First-principles data

| Compound | System | Theory | Remark | Forward activation barrier from the adsorbed reactant [eV] |
|---|---|---|---|---|
| the reaction Ru(CO)3* → Ru(CO)2* + CO* on Ru(10-15) | - | rev-vdW-DF2 | this method missed its lab check | 0.03 |
| reaction Mo(CH2CHCH2)Cp(CO)2* → Mo(cyclo[CCHCHCHCH])(CH2CHCH2)(CO)2* + H* on Mo(110) precovered with 2.9 CH2CHCH2 per nm² | 1.75 nm² cell | RPBE//rev-vdW-DF2 | the layer rearranges into a higher form than its reference, and a lower one may exist; an adsorbed state may be short-lived; the search may have missed a lower arrangement of the layer; the reactant is unbound in this method, so this means little | 1.24 |